Within rev-vdW-DF2, chlorine transfer to the surface (WCl6* → WCl5* + Cl*) on tetragonal WSi2(112) with Si termination and an initial Cl adatom density of 6.4 nm⁻² (in-plane cell area 1.24 nm²) (remark: this method missed its lab check on clean surfaces' barriers; the layer has a lower arrangement that the search missed; the barrier may be too high, as the path starts above the reactants' lowest state; the surface itself rearranges; the layer rearranges into a higher form than its reference, and a lower one may exist; may include a further rebuilding of the surface; it binds differently on the clean surface) is found to have a ΔΔE_TS (covered − clean, each vs. gas phase) of 1.92 eV. Within r2SCAN-D4/SMD//B3LYP-D4, hydrolytic cleavage of the silicon–germanium bond of the SiGe model compound SiF3-Ge(SiH3)3 by H2O in an aqueous medium (associative pathway in pure water, 3 extra explicit H2O) (remark: this method missed its lab check) is found to have a ΔG of the reactant complex vs. separated reactants (25 °C) of 19.1 kJ/mol, a G_rel of the Si–O bond-forming, H-transfer transition state TS1 (25 °C, zero at separated reactants) of 50.2 kJ/mol, a relative free energy ΔG of the adduct IM1 at 25 °C (separated reactants taken as zero) of 1.3 kJ/mol, a ΔG‡(TS2) with respect to the separated reactants for Si–Ge bond scission at 25 °C of 44.5 kJ/mol, a free energy of intermediate 2, with the bond cleaved and a new group on the centre, relative to the isolated reactants at 25 °C of 23.6 kJ/mol and a ΔG(separated reactants → product complex) at 25 °C of -66.3 kJ/mol. subsurface interstitial O under the Si-terminated TaSi2(10-12) surface (the most weakly bound atom of an adsorbed layer of 9.8 O atoms/nm² (10 per cell), with the others left on the surface, most stable site 2.15 to 4.3 Å deep) was studied in BEEF-vdW on rescaled rev-vdW-DF2 geometries (remark: the same calculation in rev-vdW-DF2 missed its lab check on pure metals; reference state: metastable, as a structure with one of the layer's atoms under the surface lies lower), where its ΔE relative to on-surface O equals 3.01 eV. NaCl-type CaO with 4 Ba substituted for Ca per 16 formula units (a single unstressed quasi-random cell) was studied in r2SCAN+rVV10 (remark: not checked against measurements), where its ΔE with respect to 0.75 CaO (rock salt) + 0.25 BaO (rock salt) equals 192.8 meV per formula unit. An O atom (bonded to 3 Ga; 2.80 Å from the defect) at an O vacancy with one H 2.9 Å away (charge -1; as H on metal; the missing O was bonded to 1 In and 2 Ga; the metals nearest to the vacant site are Ga at 1.4 Å, Ga at 1.6 Å, In at 2.2 Å, Ga at 2.8 Å and Ga at 3.5 Å) in amorphous In-Ga-Zn oxide (In:Ga:Zn = 2:3:1) was studied in r²SCAN (remark: such values missed their lab check; a learned potential made the glass; metals trap two of the electrons, and in HSE06 such forms are almost never as stable as charge +1), where its ¹⁷O C_Q equals 5.41 MHz and its quadrupolar asymmetry parameter ηQ equals 0.06. An O atom (bonded to 3 Ga at 1.88 to 1.98 Å) in a-InGaO (In:Ga = 1:5) (pristine, quenched model 6) was studied in r²SCAN (remark: such values missed their lab check; a learned potential made the glass), where its ¹⁷O C_Q equals 6.62 MHz and its quadrupolar asymmetry parameter ηQ equals 0.52. wurtzite ZnO with scandium substituted on 12.5% of cation sites and a compensating cation-vacancy concentration of 6.25% of cation sites (fully relaxed Zn39Sc6O48 supercell, one special quasi-random structure) was studied in HSE06 on r2SCAN+rVV10 geometries (remark: this method missed its lab check), where its computed band gap (counting any defect levels) equals 2.93 eV. Within RPBE//r2SCAN+rVV10, the ligand transfer F* + AlCl(CH3)2 → Cl* + AlF(CH3)2, which hands Cl to the added Zr atom (originally bonded to 6 F) on β-ZrF4(100) with one added ZrF4 unit (1.54 nm² cell) (remark: not checked against measurements) is found to have a ΔE_ads before reaction (negative if bound) of -0.47 eV, an energy change of reaction, separated reactants to products after desorption of 0.25 eV, a reaction energy to the adsorbed products, referenced to the separated reactants, excluding desorption of -0.08 eV and an energy change on desorption of the gaseous product of 0.33 eV. a Si₂Ge≡Si• defect at a HfO2/SiO2 dielectric on Si0.75Ge0.25(001) pseudomorphic to Si (0.4 Å into the Si0.75Ge0.25 from interface 1, the upper (001) face of Si0.75Ge0.25 against SiO2, total charge 0, reaction: Si-H + HF → Si-F + H2) was studied in HSE06 (remark: one path at one site in one model; not checked against measurements), where its Ea,rev equals 2.51 eV. A surface O atom (bonded to H and 2 La, and to Ta of the adsorbate; 0.1 Å above the adsorbate-free surface's top heavy atom) beside the adsorbed product of the step O-Ta(NtBu)(NEt2)2* + H2O → O-Ta(NtBu)(NEt2)(OH)* + HNEt2 (earlier: Ta(NtBu)(NEt2)3 binds at O-H and loses NEt2 as HNEt2) on hydroxyl-covered hexagonal La2O3(0001) bearing 10.0 OH groups per square nanometer (areal coverage of 0.83 per square nanometer) was studied in r2SCAN ΔSCF on r2SCAN+rVV10 geometries (remark: its lab check passed, but had no case like this; one of several forms of this termination; the surface is metastable, as it has a lower form; the substrate's O line converged slowly; the product may have lower forms; a little less sure, as it converged slowly), where its EB(O 1s) − EB(substrate O 1s) equals 2.67 eV and its relaxation contribution to the O 1s chemical shift with respect to the substrate peak equals 1.24 eV. a single Ge adatom on Ge(100)-(2×1), with one H on each dimer atom was studied in PBEsol (remark: not checked against measurements), where its adsorption energy relative to the free atom (negative = bound) equals -2.836 eV. Within ωB97X-D3(BJ), the gas-phase ligand exchange Ta(CH3)3Cl2 + SiH3N(CH3)2 → Ta(N(CH3)2)(CH3)2Cl2 + SiH3CH3 is found to have an entropy of the singlet transition state relative to the separated reactants at 298 K and 1 bar of -240.9 J/(mol K) and a ZPE(TS) − ΣZPE(isolated reactants) for the singlet path of 20.6 kJ/mol. Within PBE0-D3(BJ)//ωB97X-D3(BJ), the ligand redistribution In(C2H5)2Cl(g) + Zn(C2H5)2(g) → In(C2H5)3(g) + Zn(C2H5)Cl(g) (remark: not checked against measurements) is found to have a ΔH_rxn at 298 K of 5.9 kJ/mol. Within ωB97M-V//ωB97X-D3(BJ), the gas-phase dissociation IrCp(CO)(NCMe)⁺ (rearranged) → Ir(CO)(NCMe) + Cp⁺ (NCMe: acetonitrile) (remark: not checked against measurements) is found to have a dissociation energy (T = 0 K) of 5.42 eV. Within harmonic transition-state theory on rev-vdW-DF2, the reaction IrCp(CO)2* → Ir(CO)2* + (Cp)* on Ir(111) precovered with 1.9 (Cp) per nm² (in-plane cell area 1.61 nm²) (remark: this method missed its lab check on clean surfaces' barriers; the layer has a lower arrangement that the search missed; may be too fast, as any rise to the separated fragments isn't counted) is found to have a log₁₀ of the reaction probability per gas-surface collision at 300 °C, without blocking by the layer of 0.0. The etch step (*Si)2(*SiH)SiCl + Cl(g) → (*Si)(*SiH)SiCl2 + *Si• (Cl• breaking the Si-Si back bond) on Si(100)(2×1)-H, one H atop each dimer atom (surface area of 1.18 nm² per cell) was studied in r2SCAN+rVV10 (remark: this method missed its lab check on barriers; no saddle was found; semilocal DFT tends to lower or remove radicals' barriers), where its energy barrier from the start of the reaction path equals 0.00 eV. Within r²SCAN, a P-for-Zn substitution (P_Zn) in ZnTe (charge state +1) is found to have a P–Te distance to the 4 nearest Te neighbors of 2.73 angstrom and a longitudinal force constant ΦL(P–Te) for the 4 Te atoms nearest to P of 2.2 eV/Å². *CHCC → *CCC + *H on the Al/Ru-terminated RuAl(110) facet was studied in harmonic transition-state theory on optB88-vdW//rev-vdW-DF2 (remark: the same calculation in rev-vdW-DF2 missed its lab check on barriers), where its log10(kf/s⁻¹) at 200 °C equals 4.1, its log10(kf/s⁻¹) at 300 °C equals 5.7, its log10(kf/s⁻¹) at 400 °C equals 6.9 and its log10(k_rev/s⁻¹) at 300 °C, per site at unit coverages equals 6.8. Within ωB97M-V on a saddle from the learned potential OrbMol-v2, the ligand redistribution Ta(CH3)3Br2(g) + Al(CH3)3(g) → Ta(CH3)4Br(g) + Al(CH3)2Br(g) (remark: not checked against measurements; DFT didn't confirm this saddle) is found to have an Eel(TS) − ΣE_el(isolated reactants) for the singlet path of -36.4 kJ/mol. Within r²SCAN, polar orthorhombic Hf0.5Zr0.5O2 (S.G. 29, Pca21), 3.12% O site vacancies, uncompensated (biaxially strained (-2%) (001) film, one Hf16Zr16O62 special quasi-random supercell, monodomain state, direction 1 the long axis and direction 3 the polar axis, with P measured from fluorite) (remark: not checked against measurements) is found to have an e33 of -1.06 C/m2, an e31 of -0.93 C/m2, an e32 of -1.61 C/m2, an e15 of -0.07 C/m2 and an e24 of 0.82 C/m2. Within HSE06-D3(BJ)//r2SCAN+rVV10, the etch step (*O)SiCl3 + HF(g) → *OH + SiCl3F(g) (HF breaking the last Si-O back bond; once the site has reacted with 2 HCl) on α-cristobalite SiO2 cut along the (101) plane and hydroxylated to 4.9 Q³ Si–OH groups per nm² (simulation cell of 1.63 nm²) is found to have a computed E_gap (thin slab, incl. surface states, before reaction) of 7.49 eV, a vacuum-referenced highest occupied eigenvalue of the slab prior to the step of -8.91 eV, a position of the slab's lowest empty level prior to reaction, with the vacuum level set to zero of -1.42 eV, a computed electronic gap of the thin product slab (surface states included, no gas-phase products present) of 7.77 eV, an E_HOMO of the reacted slab (E_vac = 0, any gas product removed) of -9.15 eV and an E_LUMO of the reacted slab (E_vac = 0, any gas product removed) of -1.38 eV. Within DD-PBE0 on HSE06 geometries, Ni on Ge's site in rutile GeO2 (P42/mnm) (charge -2, spin 1, about D2h symmetry, nucleus: Ge with 6 O at 1.81 to 1.93 Å, 2.84 Å from the atom with the most spin, mean of 2 alike) (remark: the isotropic part lacks core polarization) is found to have a ⁷³Ge Fermi contact hyperfine interaction of 2.30 MHz and a uniaxial part (A∥ − A_iso)/2 of the Ge-73 hyperfine tensor of -0.08 MHz. A surface N atom (bonded to 5 Ti, and to Ti of the adsorbate; level with the adsorbate-free surface's top heavy atom) beside intact adsorbed TiF4 on pristine TiN (100) facet (areal coverage of 0.86 per square nanometer) was studied in PBEsol ΔSCF on r2SCAN+rVV10 geometries (remark: its lab check passed, but had no case like this), where its N 1s core-level binding energy relative to EF (calibrated against one experimental peak) equals 397.84 eV and its EB(N 1s) − EB(substrate N 1s) equals 0.40 eV. the reaction SiH3CH3* → CH3* + SiH3* on Ni/Si-terminated NiSi(111) precovered with 1.9 (EtCp) per nm² (1.54 nm² cell) was studied in optB88-vdW//rev-vdW-DF2 (remark: the same calculation in rev-vdW-DF2 missed its lab check on clean surfaces' barriers; only an estimate, as no saddle converged), where its activation barrier relative to the adsorbed reactant equals 0.97 eV, its ETS − E(separately adsorbed products) equals 2.28 eV and its transition-state energy relative to the gas-phase reactant equals 0.66 eV. Within PBEsol, the band of the antisymmetric deformation of CH3 bonded to Si (6 modes per cell) at the reacting site after the step O-H* + SiMe3(NMe2) → O-SiMe3* + HNMe2 on (111)-oriented bixbyite Y2O3 with a hydroxylated surface (bridging OH: 3.1 nm⁻²) (in-plane cell area of 1.9 nm²) (remark: such values missed their lab check in r2SCAN+rVV10; the product may have lower forms) is found to have an ω_harm (intensity-weighted mean) of 1400 1/cm. The band of the in-plane vibration of H bonded to three W (mixed with the up-and-down vibration of H bonded to three W; the higher in wavenumber of 2 such; one mode per cell) at the reacting site after the step EtSH → SEt* + H* (EtSH dissociates at a bond to H) on bare W(110) (1.1 nm² cell) was studied in r2SCAN+rVV10 (remark: not checked against measurements; the product may have lower forms), where its IR intensity per cell from the dynamic dipole normal to the surface equals 0.1 km/mol. Within r2SCAN ΔSCF on r2SCAN+rVV10 geometries, a C atom (bonded to H, 2 C and Ru, and to Mo of the surface; C-C 1.44 to 1.49 Å, C-Ru 2.18 Å, C-surface Mo 2.46 Å) of intact adsorbed (benzene)(1,3-cyclohexadiene)ruthenium on adsorbate-free Mo(110) (areal coverage of 0.89 per square nanometer) (remark: its lab check passed, but had no case like this; partly dissociated, with a bond stretched by over 18%) is found to have a C 1s core-level binding energy relative to EF (calibrated against one experimental peak) of 284.63 eV. A Cl-for-C substitution adjacent to a Si vacancy (Cl_C–V_Si) in 4H-SiC (C_h–Si_k site pair, total magnetization 1 μ_B (q = 0) and 0 μ_B (q = -1)) was studied in DD-r2SCAN + one-dimensional multiphonon theory with HSE06 coupling (remark: from an extrapolated curve; other routes probably dominate; such values missed their lab check badly, and real capture can be far faster), where its direct MPE hole capture cross section at 300 K (initial charge -1) equals 2.7e-23 cm². An O-for-N substitution (O_N) in AlN (net spin moment: 0 μB for charge +1, 1 μB for charge 0) was studied in r²SCAN (remark: one charge is never the lowest (negative U); from an extrapolated curve; such barriers missed their lab check, and real ones can be far lower), where its classical electron capture barrier at charge +1 from the configuration coordinate diagram equals 0.22 eV, its Marcus activation energy for electron capture by the defect in charge state +1 equals 0.25 eV and its nonradiative hole capture barrier in the Marcus approximation, charge state 0 before capture equals 2.00 eV. A Si atom (in SiH2; bonded to 2 H, and to 2 O of the surface) of reacted SiH2Cl2 (split into SiH2 (on O) and 2 × Cl (on Ga)) on bare (010) face of beta-Ga2O3 (areal coverage of 0.73 per square nanometer) was studied in HSE06 ΔSCF on r2SCAN+rVV10 geometries (remark: its lab check passed, but had no case like this; the surface is metastable, as it has a lower form; other products may be lower), where its Si 2p3/2 binding energy (referenced to the vacuum level of the adsorbate-free surface, calibrated to one measured line) equals 108.00 eV. tetragonal (P42/nmc) HfO2 with Sr on 3.12% of the cation sites and Nb on 6.25% of the cation sites (stress-free, one quasi-random Hf29Nb2SrO64 cell) was studied in r2SCAN+rVV10 (remark: the tetragonal cell is distorted, and is tetragonal only on average), where its effective coordination number (ECN) of O equals 3.3 and its average bond distance of O to its bonded neighbors equals 2.131 angstrom. Within RPBE//rev-vdW-DF2, Sc(N(CH3)2)3 adsorbed on Al/Sc-terminated Al3Sc(111) precovered with 6.9 CH3 per nm² (in-plane cell area 2.03 nm²) (remark: the same calculation in rev-vdW-DF2 missed its lab check on clean surfaces; it binds differently on the clean surface) is found to have a shift in adsorption energy vs. the clean surface (positive if weaker) of 0.99 eV.